First-principles data

At the r2SCAN-L level, Si4Se5S (C2/m) shows a density of states within about 0.2 eV of the Fermi energy of 0.248 states/eV per atom.
According to TM, MnCu4ZnInGa (P4/mmm) has a density of states within about 0.2 eV of the Fermi energy of 0.354 states/eV per atom, a spin polarization near E_F of -21.87 % and a largest local spin magnetic moment μ_spin of 3.426 μB.
At the TM level, TaPd7 (I4/mmm) (+3% biaxial strain in the (110) plane, other dimensions held) shows a density of states within about 0.2 eV of the Fermi energy of 0.476 states/eV per atom.
At the LAK level, A15 Mo3Ge (Pm-3n) (at 1.5 GPa) shows a density of states within about 0.2 eV of the Fermi energy of 0.478 states/eV per atom.
According to r²SCAN, SrEu4Ag5 (P4/mmm) (remark: doubtful) has a density of states within about 0.2 eV of the Fermi energy of 0.945 states/eV per atom.
According to HSE06, BaLaTi2C5 (P4/mmm) has a density of states within about 0.2 eV of the Fermi energy of 0.292 states/eV per atom.
According to GGA-PBEsol, Sc6AlSn (P4/mmm) has a density of states within about 0.2 eV of the Fermi energy of 1.641 states/eV per atom.
At the HSE06 level, MoIrNi (P21/m) (-0.5% biaxial strain in the (001) plane) shows a density of states within about 0.2 eV of the Fermi energy of 0.545 states/eV per atom, an energy difference ΔE with respect to the unstrained lattice of 0.981 meV per atom and an average in-plane stress (tensile positive) of -2.304 GPa.
At the WC level, GaIn3N2Sb2 (Pm) (remark: doubtful: the average over energy may be far from the value at the Fermi level itself, and can even change the other way) shows a density of states within about 0.2 eV of the Fermi energy of 0.289 states/eV per atom.
At the BEEF-vdW level, Sc5AlTe4 (I4/m) (at 0.5 GPa) shows a density of states within about 0.2 eV of the Fermi energy of 0.546 states/eV per atom.
At the GGA-PBEsol level, CoTi2S4 (C2/m) (at 6 GPa) shows a density of states within about 0.2 eV of the Fermi energy of 0.541 states/eV per atom.
At the WC level, ZrTa2Si2 (P4/mbm) shows a density of states within about 0.2 eV of the Fermi energy of 0.250 states/eV per atom.